| Crystal | Symmetry | Theory | Lowest optical phonon at the zone centre (negative if imaginary) [cm⁻¹] |
|---|---|---|---|
| Au4O3S3 | C2 | MACE-MPA-0 (machine-learned potential) | 58.47 |
| BeGeAs2 | R3m | SevenNet-l3i5 (machine-learned potential) | 61.67 |
| rhombohedral CdInAlO4 | R3m, No. 160 | SevenNet-l3i5 (machine-learned potential) | 69.54 |
| tetragonal SrPdCdGa2 | P4/nmm, No. 129 | PET-OMat-S (machine-learned potential) | 44.26 |
| orthorhombic ordered Cd0.8Hg0.2Te | Imm2, No. 44 | PBE | 22.02 |
| Co2PtPd | Pmmm | PBE | 88.35 |
| orthorhombic Zr2PbSi | Pmn21, No. 31 | PBE | 56.13 |
| rhombohedral ordered AlP0.4As0.6 | R3m, No. 160 | PBEsol | 53.50 |